{"formula": "CaRuSb2Te6", "sg": "C2/m", "xc": "r2SCAN", "enthalpy of formation [eV per atom]": -0.38}
{"formula": "Sc₂ZrO(0 2 1) slab", "sg": "Cmmm, #65", "xc": "r2SCAN", "surface energy σ [J m-2]": 1.42}
{"formula": "BaCaSi", "sg": "Pnma", "xc": "SCAN", "enthalpy of formation [eV per atom]": -0.50}
{"formula": "GaC₃", "sg": "R3̄m, #166", "xc": "r2SCAN", "net magnetic moment μ [μB/atom]": 0.00}